- orthorhombic MgCd2Se3 (Imm2): G0W0 with spin-orbit coupling calculated band gap 2.44 eV
- orthorhombic ErFeIr (Imma), (103)-oriented surface: r2SCAN surface energy 2.04 J/m2
- orthorhombic La3B2N4 (Immm): r2SCAN elongation of the equilibrium shape 1.25, flatness of the equilibrium shape 1.062, share of the equilibrium shape on its main form of face 42 %, mean surface energy of the equilibrium shape 1.19 J/m², formation energy of a 5 nm particle -1.377 eV per atom, sphericity of the equilibrium shape 0.92
- tetragonal SrIr2Al9 (I41/amd): r2SCAN mean energy of a set of vacancies 0.73 eV
- monoclinic InGaBr3 (P21/c): HSE06 with spin-orbit coupling where it matters, averaged at 300 K, over all directions mean hole mass in HSE06 1.45 mₑ
- tetragonal Li2SrSiS4 (I-42m), neutral sulfur vacancy: r2SCAN change of the net moment by a vacancy 0.00 μB
- tetragonal HfZnGe2 (P4/nmm), (001)-oriented surface: r2SCAN (remark: on the Ge side of (001), N next to Hf, H to Ge and Hf) barrier to splitting gaseous NH3 in r2SCAN 0.88 eV, barrier to splitting adsorbed NH3 in r2SCAN 1.57 eV, transition-state energy for splitting NH3 in r2SCAN 0.882 eV
- NaMnVO4 (Pnma): r2SCAN+U formation energy -2.33 eV/atom
- orthorhombic NbNi3 (Pmmn): r2SCAN+rVV10 density 9.36 g/cm³, energy above competing phases -82 meV/atom, cohesive energy 5.66 eV/atom, states at Fermi level 0.62 per eV per atom
- monoclinic MgBe2Se3 (Cc), (33-1)-oriented surface: r2SCAN semilocal electron affinity 3.09 eV, semilocal ionisation energy 6.24 eV
- monoclinic HgCrTeO6 (C2/c): r2SCAN+rVV10 largest atomic moment 1.65 μB, magnetisation 0.00 T, lead of parallel spins over the best other order -5 meV per magnetic atom
- cubic Bi3Al5O12 (Ia-3d), (110)-oriented surface: r2SCAN surface energy 1.35 J/m2
- monoclinic CuGaOS (P21/c), element: Ag: the filling of voids (a learned potential's choice of filling) Ag atoms taken up per formula unit 1
- orthorhombic Mg2GeSiN4 (Pmn21): HSE06 calculated least direct gap 4.00 eV, density 3.85 g/cm³, energy above competing phases 54 meV/atom
- PbHg8Zn7O16 (C2/m), no spin: r2SCANh density 9.31 g/cm³
- triclinic AuIn24As7Se24 (P1): r2SCAN+rVV10 bulk modulus 32 GPa
- monoclinic Sn3WO6 (C2/c): HSE06 volume 16.8 Å³/atom
- orthorhombic Ac2Ir3Sn5 (Ibam), (010)-oriented surface: r2SCAN (remark: on (010), with the saddle 0.31 eV below the gas) barrier to splitting gaseous H2O in r2SCAN 0.00 eV
- orthorhombic NbGaGe (Fdd2): r2SCAN+rVV10 formation energy -0.37 eV/atom
- monoclinic CaZn2Te3 (Cc): r2SCAN+rVV10, harmonic lowest optical phonon at Γ (negative if imaginary) by r2SCAN 31 cm⁻¹, highest phonon at Γ without the LO shift by r2SCAN 213 cm⁻¹, lowest phonon among the waves that double the cell (negative if imaginary) by r2SCAN 11 cm⁻¹, most imaginary phonon (negative, or 0 if there is none) by r2SCAN 0 cm⁻¹, top of the phonon spectrum by r2SCAN 232 cm⁻¹, mean phonon frequency by r2SCAN 121 cm⁻¹
- orthorhombic In4As3P (Pmm2): QSGW calculated band gap 0.79 eV
- Al8Sb7N (F-43m): r2SCAN+rVV10 formation energy -0.17 eV/atom
- monoclinic Zn2Sn2SbAs3 (C2), neutral zinc vacancy, under zinc-rich conditions: r2SCAN+rVV10 formation energy 1.76 eV
- cubic beryllium telluride (BeTe) (F-43m), (110)-oriented surface: r2SCAN+rVV10 semilocal ionisation energy 5.43 eV, semilocal electron affinity 3.14 eV